{"compound": "SnTaS3Se", "system": "atomically thin sheet, under an in-plane biaxial strain of +2%", "method": "r²SCAN", "nearest-neighbor distance averaged over all atoms [Å]": 2.497, "geometric thickness (center to center of the outermost atoms) [Å]": 2.911, "minimum first-shell distance around Ta [Å]": 2.358, "maximum first-shell bond length around tantalum [Å]": 2.684}
{"compound": "Mo4Cr2CN", "space_group": "P-3m1", "system": "on the lattice of Ti4Cr2CN", "method": "PBE", "remark": "doubtful", "nearest-neighbor distance averaged over all atoms [Å]": 2.268, "average Mo-site bond length (3 nearest neighbors) [Å]": 2.116}
{"compound": "SnSr3O", "space_group": "Pm-3m", "system": "using the Ca3SnO cell parameters", "method": "PBE", "nearest-neighbor distance averaged over all atoms [Å]": 2.622, "average Sr-site bond length (2 nearest neighbors) [Å]": 2.421}
{"compound": "PdRuCo8", "space_group": "P2/m", "system": "-3% biaxial strain in the (010) plane, other dimensions held", "method": "PBEsol", "nearest-neighbor distance averaged over all atoms [Å]": 2.379, "minimum first-shell distance around Pd [Å]": 2.458, "maximum first-shell bond length around palladium [Å]": 2.530}
{"compound": "Al5Cu4Ag", "space_group": "C2/m", "system": "+3.6% [010] uniaxial strain, lateral dimensions fixed", "method": "r²SCAN", "nearest-neighbor distance averaged over all atoms [Å]": 2.494, "minimum first-shell distance around Ag [Å]": 2.651, "maximum first-shell bond length around silver [Å]": 2.756}
{"compound": "Sn2SeTe", "space_group": "R-3m", "system": "using the Ge2SeTe cell parameters", "method": "PBEsol", "nearest-neighbor distance averaged over all atoms [Å]": 2.829, "average Sn-site bond length (6 nearest neighbors) [Å]": 2.864}
{"compound": "Te", "space_group": "Pm-3m", "system": "(001) in-plane biaxial strain of +2%, no out-of-plane cell relaxation", "method": "LDA", "nearest-neighbor distance averaged over all atoms [Å]": 3.140, "minimum first-shell distance around Te [Å]": 3.140, "maximum first-shell bond length around tellurium [Å]": 3.203}
{"compound": "Hg2SSe", "space_group": "R-3m", "system": "using the Pb2SSe cell parameters", "method": "PBE", "nearest-neighbor distance averaged over all atoms [Å]": 3.038, "average Hg-site bond length (6 nearest neighbors) [Å]": 3.056}
{"compound": "Ga2Sc3N5", "space_group": "C2/m", "system": "using the Sc3Al2N5 cell parameters", "method": "PBE", "nearest-neighbor distance averaged over all atoms [Å]": 2.140, "average Ga-site bond length (6 nearest neighbors) [Å]": 2.159}
{"compound": "VSnSe4", "space_group": "P-3m1", "system": "on the lattice of VSnS4", "method": "PBE+D3(BJ)", "nearest-neighbor distance averaged over all atoms [Å]": 2.558, "average Se-site bond length (3 nearest neighbors) [Å]": 2.558}
{"compound": "InAgAu2", "space_group": "Pmm2", "system": "+1.2% shear, axes [001] and [100]", "method": "PBEsol", "nearest-neighbor distance averaged over all atoms [Å]": 2.869, "minimum first-shell distance around Ag [Å]": 2.867, "maximum first-shell bond length around silver [Å]": 2.959}
{"compound": "FeAu2Ni", "space_group": "P4/mmm", "system": "on the lattice of FePt2Ni", "method": "PBE", "nearest-neighbor distance averaged over all atoms [Å]": 2.669, "average Au-site bond length (12 nearest neighbors) [Å]": 2.690}
{"compound": "Zn5Hg3S8", "space_group": "P3m1", "system": "(0001) in-plane biaxial strain of +3%, no out-of-plane cell relaxation", "method": "PBE", "nearest-neighbor distance averaged over all atoms [Å]": 2.429, "minimum first-shell distance around Hg [Å]": 2.585, "maximum first-shell bond length around mercury [Å]": 2.595}
{"compound": "SnTiPb2O6", "space_group": "I4mm", "system": "(001) in-plane biaxial strain of -1.5%, no out-of-plane cell relaxation", "method": "PBEsol", "nearest-neighbor distance averaged over all atoms [Å]": 2.061, "minimum first-shell distance around O [Å]": 1.874, "maximum first-shell bond length around oxygen [Å]": 2.065}
{"compound": "Zr2HfN3", "space_group": "P-3m1", "system": "(0001) in-plane biaxial strain of +2%, no out-of-plane cell relaxation", "method": "PBE", "nearest-neighbor distance averaged over all atoms [Å]": 2.302, "minimum first-shell distance around Hf [Å]": 2.278, "maximum first-shell bond length around hafnium [Å]": 2.289}
{"compound": "SnZrSe4", "system": "atomically thin sheet, under an in-plane biaxial strain of +1.2%", "method": "PBEsol", "nearest-neighbor distance averaged over all atoms [Å]": 2.689, "geometric thickness (center to center of the outermost atoms) [Å]": 3.151, "minimum first-shell distance around Sn [Å]": 2.699, "maximum first-shell bond length around tin [Å]": 2.790}
{"compound": "HfZrMo2N4", "space_group": "Pmm2", "system": "+2% biaxial strain in the (001) plane, other dimensions held", "method": "r²SCAN", "nearest-neighbor distance averaged over all atoms [Å]": 2.234, "minimum first-shell distance around N [Å]": 2.214, "maximum first-shell bond length around nitrogen [Å]": 2.287}
{"compound": "VHfSe4", "system": "atomically thin sheet, under an in-plane biaxial strain of +1%", "method": "PBEsol", "nearest-neighbor distance averaged over all atoms [Å]": 2.542, "geometric thickness (center to center of the outermost atoms) [Å]": 3.187, "minimum first-shell distance around Hf [Å]": 2.628, "maximum first-shell bond length around hafnium [Å]": 2.633}
{"compound": "WSeTe", "system": "sheet", "method": "PBEsol", "nearest-neighbor distance averaged over all atoms [Å]": 2.591, "geometric thickness (center to center of the outermost atoms) [Å]": 3.488, "unit-cell edge length a [Å]": 3.378, "average W-site bond length (6 nearest neighbors) [Å]": 2.618}
{"compound": "Hf2GeO6", "space_group": "P-3m1", "system": "using the Hf2ZrO6 cell parameters", "method": "r²SCAN", "nearest-neighbor distance averaged over all atoms [Å]": 2.134, "average Ge-site bond length (8 nearest neighbors) [Å]": 2.132}
{"compound": "Hg3P2", "space_group": "Pn-3m", "system": "using the Hg3As2 cell parameters", "method": "PBE", "nearest-neighbor distance averaged over all atoms [Å]": 2.849, "average P-site bond length (6 nearest neighbors) [Å]": 2.849}
{"compound": "Si6GeSn5", "space_group": "Cm", "system": "+6.75% shear, axes [010] and [001]", "method": "PBEsol", "nearest-neighbor distance averaged over all atoms [Å]": 2.461, "minimum first-shell distance around Sn [Å]": 2.570, "maximum first-shell bond length around tin [Å]": 2.838}
{"compound": "Nb2CN", "space_group": "C2/m", "system": "+4.5% [100] uniaxial strain, lateral dimensions fixed", "method": "r²SCAN", "nearest-neighbor distance averaged over all atoms [Å]": 2.193, "minimum first-shell distance around N [Å]": 2.163, "maximum first-shell bond length around nitrogen [Å]": 2.462}
{"compound": "ZrPtSSe3", "system": "atomically thin sheet, under an in-plane biaxial strain of +0.75%", "method": "PBEsol", "nearest-neighbor distance averaged over all atoms [Å]": 2.506, "geometric thickness (center to center of the outermost atoms) [Å]": 3.289, "minimum first-shell distance around Zr [Å]": 2.496, "maximum first-shell bond length around zirconium [Å]": 2.789}